Simulation summary

We ran r2SCAN + T-matrix and Boltzmann transport on Ge on Ga's site in ZnInGaO4 (space group R3m) (ordered model, charge +1, no free-carrier scattering, 1e20 defects/cm³, averaged over directions) (remark: this method missed its lab check on dopants that give free carriers; the defect's scattering is probably a little low; the real, disordered material conducts heat much less well; probably a little high, from the phonon mesh) and found that its suppression of the phonon thermal conductivity at room temperature is 2.0 % and its increase in inverse thermal conductivity at room temperature is 0.81 m K/kW. When O_As in GaAs (charge 0, spin 1/2, about C3v symmetry, nucleus: As with 4 Ga at 2.45 to 2.46 Å, 6.21 Å from the atom with the most spin, mean of 3 alike) is calculated with HSE06 (remark: this charge is never the stable one), the ⁷⁵As nuclear quadrupole coupling constant is -1.39 MHz, the spin-up minus spin-down electron count in the atom's Voronoi cell is 0.017 electrons, the PAW-sphere s spin population of the atom is 0.003 electrons and the local p-channel spin population (PAW-sphere projection) is 0.008 electrons. When a C atom (in C3H7Cl2Si; bonded to 3 H and C) of the adsorbed product of the step O-H* + Si(nPr)Cl3 → O-Si(nPr)Cl2* + HCl on monoclinic HfO2(-111) hydroxylated to 2.3 bridged and 2.3 terminal OH groups/nm² (coverage 0.76 per nm²) is calculated with PBEsol ΔSCF on r2SCAN+rVV10 geometries (remark: its lab check passed, but had no case like this; the product may have lower forms), the binding energy Eb of the carbon 1s level with respect to the vacuum level of the surface without adsorbates (calibrated to one measured line) is 289.47 eV. When W_Ga in beta-Ga2O3 (on the 4i site with 6 O neighbours at a mean 2.00 Å, with the pure elements as reservoirs) is calculated with rev-vdW-DF2 with HSE06 band edges (remark: not checked against measurements), the defect formation energy with EF halfway between the VBM and CBM is -0.27 eV and the energetically most favorable charge state, Fermi level halfway between VBM and CBM is 2 e.